Q: What does vdW-DF-C09 give for the (101) surface of Nb4CoAs in P4/mcc (5.9 Å film)?
A: The workfunction is 3.7 eV.

Task: estimate the r²SCAN result for the (001) surface of MgTaGe in P4/nmm (14.0 Å film).
Answer: computed band gap E_g 0.0 eV

Q: What does r²SCAN-L give for substitutional Nb on the W site (next to 3 Se and 3 Te) in W3TaSe6Te2 in P-6m2 (1/9 substitution)?
A: The electronic density of states near the Fermi level (within about 0.4 eV) is 0.353 states/eV per atom.

Q: What does r²SCAN give for InTi(100) in Pmma (9.7 Å thick)?
A: The specific surface energy is 1.2 J/m^2.

Task: estimate the GGA-PBEsol result for Y substituting for La in CaLa3Bi4 in Pm-3m (1 in 12).
Answer: substitution energy 0.2 eV

Q: What does MACE-MPA-0+D3(BJ) (machine-learned potential) give for InAuTe2 in I-42m?
A: The bulk modulus B_0 is 29 GPa.

Task: estimate the r²SCAN result for FeMn4Ta5(101) in P4/mmm (8.9 Å thick).
Answer: net spin moment 0.6 Bohr magnetons per atom

Task: estimate the GGA-PBEsol result for Ga2V3(100) in P4/mbm (9.8 Å thick).
Answer: workfunction 4.4 eV

Task: estimate the r²SCAN+SOC result for Ge substituting for Sn in BaAu2Sn in P63/mmc (1 in 8) (remark: doubtful: it includes the strain energy of another functional's geometry).
Answer: substitution energy 0.4 eV

Task: estimate the HSE12s result for the (010) surface of Rb2CdFCl3 in Immm (12.9 Å film) (remark: doubtful: it includes the strain energy of another functional's geometry).
Answer: specific surface energy 0.2 J/m^2

Q: What does GGA-PBEsol give for the (010) surface of CdZn2S3 in Cc (11.7 Å film)?
A: The specific surface energy is 0.5 J/m^2.

Q: What does GGA-PBEsol give for ZnRuLaSrBa2O8 in Amm2?
A: The cell volume per atom is 14 Å³/atom.

Task: estimate the GGA-PBEsol result for Ag2InYBa2S2Se4 in C2/m (remark: doubtful: the cell and its end members may not have kept one structure).
Answer: enthalpy of mixing ΔH_mix from the Cmcm end members BaYAgSSe2 and BaInAgSSe2 1.408 meV/atom

Q: What does LDA give for VTi3C2P2 in P3m1?
A: The electronic density of states near the Fermi level (within about 0.4 eV) is 0.477 states/eV per atom.

Q: What does MACE-MPA-0 (machine-learned potential) give for Hf substituting for Ta in TaVMo6 in P4/mmm (1 in 4)?
A: The substitution energy is 0.3 eV.

Q: What does GGA-PBEsol give for Pb4SSe2Te in C2/m (remark: doubtful)?
A: The effective mass of electrons is 0.11 mₑ.